DFT results

monoclinic K2WO3S (C2/m, #12) / r²SCAN shifted to the HSE06 gap / refractive index in the long-wavelength limit 1.85 / high-frequency dielectric constant 3.41 / refractive index n (λ = 589 nm) 1.89 / long-wavelength Δn 0.145 / refractive-index anisotropy at 589 nm 0.179 / Abbe coefficient 26
orthorhombic selenium (C2221, #20) / r²SCAN+rVV10 shifted to the HSE06 gap / refractive index in the long-wavelength limit 2.84 / high-frequency dielectric constant 8.08 / refractive index n (λ = 589 nm) 3.45 / long-wavelength Δn 0.381 / refractive-index anisotropy at 589 nm 0.698 / direct optical absorption onset E_onset at 1 μm⁻¹ 2.27 eV [experiment: Se (amorphous): electronic permittivity 6.6 (298 K); Se (amorphous, glassy): refractive index 2.98 (at 589.3 nm); Se (trigonal, P3121): size of the birefringence 1.04]